Simulation summary

At the HSE level, a vacancy of F next to a vacancy of F in CaF2 (space group Fm-3m) (in its lowest form at each charge) (remark: a doubtful electronic state; not checked against measurements) shows an acceptor ionization energy (0/-) of 8.55 eV, a pressure coefficient of the (0/-1) charge transition level with respect to the valence band edge of 43 meV/GPa and a pressure coefficient of the (0/-1) transition level relative to the conduction band, as depth below the CBM of 33 meV/GPa.
At the HSE level, a N interstitial adjacent to Si at the Ga position (N_i–Si_Ga) in wurtzite gallium mononitride (charge +1, spin 1/2, about Cs symmetry, nucleus: N with 1 N at 1.35 Å, 1 Si at 1.69 Å and 1 Ga at 1.94 Å, part of the defect, 1.35 Å from the atom with the most spin) shows a ¹⁴N A-tensor eigenvalue of smallest magnitude of -4.15 MHz, an intermediate-magnitude principal value of the ¹⁴N hyperfine tensor of -4.20 MHz, a largest-magnitude principal value of the ¹⁴N hyperfine tensor of 23.6 MHz and a core spin-polarisation contribution to the ¹⁴N Fermi contact term of -8.10 MHz.
At the DFT-LDA level, AlN (wurtzite), Ca content 8.33% and Hf content 8.33% of cation sites (film orientation (0001), biaxial strain -1%, one Al40Ca4Hf4N48 SQS, switching path: uniform, via layered hexagonal) (remark: the same calculation in r2SCAN+rVV10 missed its lab check; real films switch at far lower fields) shows an intrinsic Ec from the steepest slope of the path (forward) of 33.7 MV/cm and a backward intrinsic coercive field (maximum-slope estimate from the switching path) of 32.1 MV/cm.
According to r²SCAN ΔSCF on r²SCAN+rVV10 geometries, a W atom (bonded to 4 N, and to 3 N of the surface) of intact adsorbed W(NtBu)2(NMe2)2 on pristine (0001) facet of β-phase Si3N4 (coverage 0.67 × 10¹⁴ cm⁻²) (remark: not checked against measurements; the surface is metastable, as it has a lower form; partly dissociated, with a bond stretched by over 18%; less sure, as electrons probably drifted into a level that the hole pulls down; less sure for a transition metal in a compound) has a core-level W 4f7/2 binding-energy shift (relative to W bonded to 4 N in gaseous W(NtBu)2(NMe2)2) of 1.91 eV and a final-state (screening) part of the W 4f7/2 shift (relative to W bonded to 4 N in gaseous W(NtBu)2(NMe2)2) of -1.53 eV.
According to ωB97M-V/SMD//B3LYP-D4, the second transition state (TS2) in the mechanism by which HF cleaves the Sc–N bond of ScF2(H2O)-NHSc(OH)2(H2O) (a cluster representing ScN) in water (3 further explicit waters, etchant at 1 mol/L, a path on which the metal first binds the new group; at this point: Sc-N breaks and H transfer) has a Wiberg bond index of the Sc–N bond to the leaving group of 0.12, an IAO charge on the central Sc atom of 1.47 e and a charge of the departing N atom in the intrinsic atomic orbital basis of -1.01 e.
According to RPBE//r²SCAN+rVV10, the etch step CCl4(g) → CCl3 (on 2 Rh) + Cl (on 3 Rh), where the CCl3 is held only through its Cl, with no bond from its C to the surface (CCl4 breaking its C-Cl bond) on adsorbate-free Rh(111) (lateral cell area of 0.99 nm²) (remark: not checked against measurements; its electronic state is in doubt; r2SCAN+rVV10's magnetism here may be an artefact) has a pre-reaction adsorption energy, negative for a bound state of 0.51 eV.
According to r²SCAN on PBEsol geometries, Ru randomly substituted for Ti in orthorhombic titanium disilicide (TiSi2) (space group #70) (11.9 defects per 100 lattice sites, i.e. 36% of the Ti sublattice) has an electronic density of states at the Fermi energy, N(EF) of 0.31 states/(eV atom).
According to r²SCAN molecular dynamics, the recoil ejection of H2O from the surface of OH-bearing amorphous SiO2 in reconstructed form, with HF added at 4.1 per nm² (centre-of-mass kick of 1.048 eV on H2O away from the surface along its normal, no covalent bonding to the surface, H uppermost, 1.45 nm² cell, 0 K, single run) (remark: may be off, as the trajectory didn't conserve energy well; a learned potential made the glass) has an attractive force drawing H2O back to the surface after 16.3 fs of 0.32 eV/Å, an attractive force drawing H2O back to the surface after 32.8 fs of 0.32 eV/Å, an attractive force drawing H2O back to the surface after 50.8 fs of 0.25 eV/Å, an attractive force drawing H2O back to the surface after 70.3 fs of 0.20 eV/Å, an attractive force drawing H2O back to the surface after 92.8 fs of 0.19 eV/Å and an attractive force drawing H2O back to the surface after 118.3 fs of 0.11 eV/Å.
At the PBEsol on HSE06 geometries level, a H interstitial adjacent to Zr at the La position (H_i–Zr_La) in hexagonal lanthanum(III) oxide (space group #164) (charge +1, spin 1/2, about C1 symmetry, nucleus: La with 7 O at 2.33 to 2.94 Å and 1 H at 2.71 Å, 2.71 Å from the atom with the most spin) (remark: this charge is never the stable one) shows an atomic spin population (Voronoi partitioning) of 0.041 electrons.
According to HSE, a Ni interstitial (Ni_i) in triclinic ordered GeSe0.25S0.75 (space group #2) (chemically ordered alloy) (remark: a lower state may be missing; less sure for a partly filled d or f shell; this method missed its lab check) has a (2+/+) charge transition level above the VBM of 0.38 eV, a (2+/+) charge transition level below the CBM of 1.25 eV, a (+/0) charge transition level above the VBM of 0.92 eV and a donor ionization energy (+/0) of 0.72 eV.
At the HSE level, Sn on Ge's site next to a vacancy of Si in zinc-blende SiGe (space group F-43m) (an ordered alloy, charge 0, spin 1, about C3v symmetry, nucleus: Ge with 3 Si at 2.40 to 2.45 Å, with the most spin, mean of 3 alike) (remark: the ground state is unsure; probably depends on the cell's size; the isotropic part lacks core polarization) shows a ⁷³Ge principal hyperfine coupling constant of smallest magnitude of -45.7 MHz, a principal HFCC A(⁷³Ge), intermediate in magnitude of -45.7 MHz and a principal component of A(⁷³Ge) with the largest absolute value of -65.6 MHz.
At the ωB97X-D3(BJ) level, the gas-phase ligand-exchange reaction IrF6 + GeH4 → IrHF5 + GeH3F shows a first reactant's reacting Ir–F bond length of 1.83 Å, a Mayer bond order (MBO) of the reactive Ir–F bond in the first reactant of 0.96, a Hirshfeld charge of Ir in the first reactant of 0.87 e, a R_Ge–H (reacting bond in reactant 2) of 1.53 Å, a MBO(Ge–H) for the reacting bond in the second reactant of 0.96 and a Hirshfeld charge at the Ge center of the second reactant of 0.24 e.
At the transition-state theory with Eckart tunneling on ωB97M-V//ωB97X-D3(BJ) level, the gas-phase protolysis SiH3N(CH3)2 + CH3C(O)OH → SiH2(N(CH3)2)(OC(CH3)(O)) + H2 (remark: this method missed its lab check on rates) shows a log10 k at 100 °C (high-pressure limit, k in cm³ molecule⁻¹ s⁻¹) of -26.1, a log10 k at 200 °C (high-pressure limit, k in cm³ molecule⁻¹ s⁻¹) of -23.9, a log10 k at 300 °C (high-pressure limit, k in cm³ molecule⁻¹ s⁻¹) of -22.5 and a log10 k at 400 °C (high-pressure limit, k in cm³ molecule⁻¹ s⁻¹) of -21.4.
According to RPBE, a Ge dangling bond backed by two Si and one Ge near the interface of SiO2 on relaxed Si0.5Ge0.5(001) (0.9 Å into the Si0.5Ge0.5 from interface 1, total charge 0, reaction: Ge• + HCl → Ge-Cl + H) (remark: one path at one site in one model; the released atom ends up bonded, not free; an end point may not be fully relaxed; the path dips below its start; not checked against measurements) has an initial-state energy, EIS, with the lone neutral dangling bond and HCl in the gas phase as the energy zero of 1.55 eV.
According to HSE, an interstitial N2 molecule in amorphous In-Zn oxide (In:Zn = 1:1) (remark: a learned potential made the glass; not checked against measurements; a lower hop is often missed; one hop doesn't show how mobile it is) has a site-to-site standard deviation of the lowest activation energy for a single N2 hop (sites beside voids, charge 0) of 0.78 eV.
According to r²SCAN, an In atom (bonded to 7 O; to 6 O without the defect; 2.71 Å from the defect) at an O vacancy holding two H (charge +2; as one H on metal and a hydroxyl; the missing O was bonded to 2 In and 2 Ga; nearest metals Ga at 1.9 Å, In at 2.2 Å, In at 2.3 Å, Ga at 3.3 Å and Ga at 3.5 Å) in amorphous indium gallium oxide with an atomic In:Ga ratio of 2:1 (remark: such values missed their lab check, which had only other elements; a learned potential made the glass) has a ¹¹⁵In quadrupolar coupling constant C_Q of 159 MHz and an asymmetry parameter η of the electric field gradient tensor of 0.89.